First-principles data

## LiSrCeCl6 (P-31c, No. 163)
r2SCAN+U results
m*_DOS (electrons): 28 m0
effective density of states in the conduction band at 300 K: 3.7e+21 per cm³
energy separation to the next conduction band of the same spin: 0.00 eV
ΔE from CBM to opposite-spin CBM: 0.84 eV
DOS effective mass m*_DOS (holes): 28 m0
NV (300 K): 3.7e+21 per cm³